According to r2SCAN+rVV10, Ba2NaO [Cmme, no. 67] (wavelength: 633, thickness: 10) has a polarization contrast in reflectance at 633 nm of 5 points. According to r2SCAN+rVV10, In2TeSe2 [Cc] has a mass density of 5.44 g/cm³, a ΔE vs. competing phases of 15 meV/atom and an energy of cohesion of 3.21 eV atom⁻¹.